Calculated properties

compound  theory  remark  energy change on adsorbing an isolated atom on the surface (negative if bound) [eV]
a single Cu adatom on monolayer MoS2 under 3% of biaxial tension  rev-vdW-DF2  the same calculation in r2SCAN+rVV10 missed its lab check on metal adatoms  -1.544
single ruthenium adatom on Co(0001) whose surface layer is a quarter Pt  r2SCAN+rVV10  this method missed its lab check on metal adatoms; the added element's arrangement is assumed  -4.846